With DFT (PBEsol), we obtain for a freestanding sheet of CrGaS2Br2 in #25 (2 layers thick) an electron affinity (EA) of 5.49 eV.
Calculations on a freestanding sheet of Bi2Te2Se in #166 (2 layers thick) with HSE06@PBE yield an electron affinity (EA) of 4.44 eV.
With DFT-LDA, we obtain for a sheet of LaYO2I2 in Imma (2 layers) an electron affinity (EA) of 3.13 eV.
Calculations on a freestanding sheet of AlIn3Ga2Se6 with PBE+D3 (remark: doubtful) yield an electron affinity (EA) of 4.11 eV.
With DFT (PBEsol), we obtain for the (110) surface of chalcopyrite CuInS2 in I-42d (5.9 Å film) an electron affinity (EA) of 4.38 eV. In the lab, CuInS2 (chalcopyrite, I-42d) shows an electron affinity of 4.04 eV.
With HSE06@PBE, we obtain for a sheet of InGaS2 in R3m (1 layer) (remark: doubtful) an electron affinity (EA) of 4.19 eV.
With DFT-LDA, we obtain for the (001) face of rutile HfO2 (thickness t = 6.4 Å) an electron affinity (EA) of 2.66 eV. Experiment gives HfO2 (phase not stated) an electron affinity of 2.7 eV.
Calculations on the (001) face of anticotunnite Na2S (thickness t = 16.6 Å) with HSE06@PBE yield an electron affinity (EA) of 1.78 eV.
Calculations on the (010) surface of Al3InN4 in Cm (8.0 Å film) with vdW-DF-cx yield an electron affinity (EA) of 3.76 eV.
Calculations on a freestanding sheet of Ga2TeSe in #186 (3 layers thick) with PBE+D3(BJ) (remark: doubtful) yield an electron affinity (EA) of 3.86 eV.
Calculations on a freestanding sheet of ZrSnS4 in #10 (3 layers thick) with optB88-vdW yield an electron affinity (EA) of 6.52 eV.
With DFT-LDA, we obtain for the (10-10) face of 2H-Si (6.7 Å slab, dangling bonds saturated with H) an electron affinity (EA) of 3.61 eV.